CsNa3Li12Ge4O16 (I4/m)
functional: DFT-r2SCAN
V/N: 11.2 Å³ per atom